Computed values

## LaPd₅Al₂ (I4/mmm, #139)
PET-OMat-S (machine-learned potential) results
remark: without LO-TO splitting
highest-frequency Γ mode without LO–TO splitting: 310 1/cm

## Ag₂HgSnS₃Se (Cm, #8), -1% [010] uniaxial strain
GGA-PBEsol results
remark: without LO-TO splitting
highest-frequency Γ mode without LO–TO splitting: 323 1/cm

## Nb₃CN₂ (Amm2, #38)
MACE-MPA-0 (machine-learned potential) results
remark: without LO-TO splitting
highest-frequency Γ mode without LO–TO splitting: 590 1/cm

## RbSnH (P2₁/m, #11)
HSE06 hybrid DFT results
remark: without LO-TO splitting
highest-frequency Γ mode without LO–TO splitting: 1533 1/cm

## Sr₂Mn₂OTe₂F₂ (I4/mmm, #139)
GGA-PBEsol results
remark: without LO-TO splitting
highest-frequency Γ mode without LO–TO splitting: 331 1/cm

## TlPbI3 (I4/mcm)
DFT-LDA results
remark: without LO-TO splitting
highest-frequency Γ mode without LO–TO splitting: 130 1/cm

## TaNb₂Mn (Immm, #71), lattice fixed to that of HfNb₂Mn
GGA-PBEsol results
remark: without LO-TO splitting
highest-frequency Γ mode without LO–TO splitting: 260 1/cm

## CaAgAs (I4/mmm, #139), lattice fixed to that of CaLiAs
r2SCAN meta-GGA results
remark: without LO-TO splitting
highest-frequency Γ mode without LO–TO splitting: 205 1/cm

## tin dichloride (C2/m, #12), ε_biax = +2.4% in the (100) plane
rVV10 results
remark: without LO-TO splitting
highest-frequency Γ mode without LO–TO splitting: 225 1/cm

## ordered HfS₁.₂₅Te₀.₇₅ (Pm, #6), -0.8% [100] uniaxial strain
rVV10 results
remark: without LO-TO splitting
highest-frequency Γ mode without LO–TO splitting: 301 1/cm

## MoPt (P6̄m2, #187), lattice fixed to that of MoRu
PET-MAD-S 1.6 (machine-learned potential) results
remark: without LO-TO splitting
highest-frequency Γ mode without LO–TO splitting: 266 1/cm

## Ti₃Se (Cmcm, #63)
MACE-MPA-0 (machine-learned potential) results
remark: without LO-TO splitting
highest-frequency Γ mode without LO–TO splitting: 232 1/cm

## SnPb5Te6 (P-31m)
GGA-PBEsol results
remark: without LO-TO splitting
highest-frequency Γ mode without LO–TO splitting: 108 1/cm

## ordered W₁.₅Mo₀.₅Ru (Cmmm, #65)
GGA-PBEsol results
remark: without LO-TO splitting
highest-frequency Γ mode without LO–TO splitting: 250 1/cm

## lithium hexachlorozirconate (R3̄, #148)
r²SCAN+D3(BJ) results
remark: without LO-TO splitting
highest-frequency Γ mode without LO–TO splitting: 352 1/cm

## Ca₂HfS₄ (I4/mmm, #139)
GGA-PBEsol results
remark: without LO-TO splitting
highest-frequency Γ mode without LO–TO splitting: 415 1/cm

## CrCoSe₂ (P3̄1m, #162)
GGA-PBEsol results
remark: doubtful; without LO-TO splitting
highest-frequency Γ mode without LO–TO splitting: 248 1/cm

## columbium (Fddd, #70)
HISS results
remark: without LO-TO splitting
highest-frequency Γ mode without LO–TO splitting: 225 1/cm

## Fr₂NaAlF₆ (Fm3̄m, #225)
r2SCAN meta-GGA results
remark: without LO-TO splitting
highest-frequency Γ mode without LO–TO splitting: 523 1/cm

## Cd₂Hg₄SOTe₄ (C2, #5)
GGA-PBEsol results
remark: without LO-TO splitting
highest-frequency Γ mode without LO–TO splitting: 385 1/cm

## Ba₂CuAuO₄ (P4/mmm, #123), ε_biax = -2% in the (100) plane
HSE06 hybrid DFT results
remark: doubtful: the cells may be in different spin or electronic states, so their differences needn't come from the stated change; without LO-TO splitting
highest-frequency Γ mode without LO–TO splitting: 604 1/cm

## BaCaCu2Zn2 (P-3m1)
r2SCAN meta-GGA results
remark: without LO-TO splitting
highest-frequency Γ mode without LO–TO splitting: 188 1/cm

## BeCd3Te4 (I-42m)
r2SCAN meta-GGA results
remark: without LO-TO splitting
highest-frequency Γ mode without LO–TO splitting: 411 1/cm

## NiAu₄In (P4/mmm, #123)
r2SCAN meta-GGA results
remark: without LO-TO splitting
highest-frequency Γ mode without LO–TO splitting: 191 1/cm

## In₅ScN₆ (P31m, #157)
r2SCAN meta-GGA results
remark: without LO-TO splitting
highest-frequency Γ mode without LO–TO splitting: 593 1/cm

## Ba₂Se₃ (I4₁md, #109)
GGA-PBEsol results
remark: without LO-TO splitting
highest-frequency Γ mode without LO–TO splitting: 251 1/cm

## Cu₃Sn₄ (C2/m, #12), sheared by +3.38% between the [100] and [010] axes
PET-OMat-S (machine-learned potential) results
remark: without LO-TO splitting
highest-frequency Γ mode without LO–TO splitting: 174 1/cm

## Pd₆AgAu₃Sn₂ (Cm, #8)
PET-MAD-S 1.6 (machine-learned potential) results
remark: without LO-TO splitting
highest-frequency Γ mode without LO–TO splitting: 178 1/cm

## ordered In₀.₂₅Ga₀.₇₅Sb (P4̄3m, #215)
GGA-PBEsol results
remark: without LO-TO splitting
highest-frequency Γ mode without LO–TO splitting: 207 1/cm

## Y₂ZnGeN₄ (I4̄, #82)
GGA-PBEsol results
remark: without LO-TO splitting
highest-frequency Γ mode without LO–TO splitting: 665 1/cm

## Na₂CdCl₄ (Cmmm, #65), lattice fixed to that of Na₂MgCl₄
GGA-PBEsol results
remark: without LO-TO splitting
highest-frequency Γ mode without LO–TO splitting: 222 1/cm

## Li6SbO5I (F-43m)
vdW-DF2 results
remark: without LO-TO splitting
highest-frequency Γ mode without LO–TO splitting: 675 1/cm